Calculated properties

[rev-vdW-DF2] MoI4 adsorbed on Si-terminated tetragonal MoSi2(112) precovered with 5.6 I per nm², 1.24 nm² cell (remark: the surface itself rearranges; an adsorbed state may be short-lived; the search may have missed a lower arrangement of the layer): d_max(Mo-I) within the adsorbate = 2.58 Å